Simulation summary

Mn2CoNi(100) slab (I-4m2, tetragonal), 3.5 Å film by DFT (PBEsol) => surface energy γ 2.79 J/m^2
Sc2GeS(10-10) slab (R-3m, rhombohedral), 5.4 Å film by DFT (r2SCAN) => surface energy γ 1.65 J/m^2